Formula & System & Method & Remark & Result \\
\hline
freestanding (111)-oriented HfO2 thin film 5 cation layers thick, cut from the ferroelectric orthorhombic Pca2_1 phase & polar c axis, 1×2 supercell, 1 F⁻ adsorbed on the positive surface and as many O replaced by F on the negative surface per 90 Å² cell & one-shot HSE06 on r2SCAN+rVV10 orbitals and geometries & not checked against measurements; the k-mesh can miss a band edge & depth of the bulk conduction band minimum below the vacuum level of the positive polar face 1.74 eV; electron affinity of the P− face measured from the bulk EC 2.45 eV \\
freestanding (112)-oriented tetragonal Hf0.5Zr0.5O2 (P42/nmc) thin film with a thickness of 8 cation layers & indexed using lattice parameters 3.6, 3.6 and 5.2 Å, Hf planes alternating with Zr planes, 2 exchange(s) of type O → 2 F per 37 Å² on each of the two surfaces & r2SCAN+rVV10 & not checked against measurements; the k-mesh can miss a band edge & depth of the bulk conduction band minimum below the mean vacuum level of the two faces 4.66 eV \\
free-standing (100) slab of antipolar orthorhombic (Pbca) ZrO2 with 6 cation layers & indexing cell: 10.1 × 5.3 × 5.1 Å, surface substitution: O → 2 Cl, count on each face: 1 per 27 Å² cell & one-shot HSE06 on r2SCAN+rVV10 orbitals and geometries & not checked against measurements; the k-mesh can miss a band edge & depth of the bulk conduction band minimum below the mean vacuum level of the two faces 4.21 eV \\
a free-standing (001) film of 10 cation layers cut from rutile (P42/mnm) TiO2 & at -2% biaxial strain, bare & one-shot HSE06 on r2SCAN+rVV10 orbitals and geometries & not checked against measurements; one-shot gaps come out too wide in this compound; the k-mesh can miss a band edge & EA (bulk band edge, higher-vacuum-level surface) 2.91 eV; χ (bulk CBM, lower-E_vac side) 2.90 eV \\